Computed values

Calculations on AlZnCuCo (space group P4mm, tetragonal) (at 8 GPa) with PBE yield a density of states within about 0.2 eV of the Fermi level of 0.421 states/eV per atom, a mean Fermi velocity of 4.861 10⁵ m/s, a spin polarisation near the Fermi level of 10.10 % and a largest spin moment on one atom of 0.155 μB. With revPBE, we obtain for Pd2LaGe2 (space group I4/mmm, tetragonal) (+6.75% [100]/[001] shear strain) a density of states within about 0.2 eV of the Fermi level of 0.548 states/eV per atom.